Calculated properties

Formula	Space group	Case	Functional	Remark	Result
omega-phase Ti	-	-	vdW-DF-cx	doubtful: the average over energy may be far from the value at the Fermi level itself, and can even change the other way	density of states within about 0.2 eV of the Fermi level 1.012 states/eV per atom
Sc2Se2Te	Immm	-	WC	-	volume 25.8 Å³ per atom
Nb3Fe3Ni3In2Ga	Imm2	-	r2SCAN meta-GGA	-	volume 14.2 Å³ per atom
Mg2CdAu3Zn2	Immm	-	SevenNet-0 (machine-learned potential)	-	volume 17.8 Å³ per atom
CdCu	P-6m2	-	DFT (PBEsol)	-	formation energy 0.13 eV per atom
SnSi7	P-4m2	(001) biaxial strain, ε = -1%	DFT (PBEsol)	-	volume 21.3 Å³ per atom
TiNbMg	Imm2	-	DFT (PBEsol)	without LO-TO splitting	highest zone-center phonon frequency 297 cm⁻¹
CuAgZnIn	F-43m	-	r2SCAN meta-GGA	-	volume 16.2 Å³ per atom